Computed values

ordered HgS0.25Te0.75 (space group Amm2, No. 38)
functional: LDA
remark: doubtful: it includes the strain energy of another functional's geometry
formation energy: -0.12 eV/atom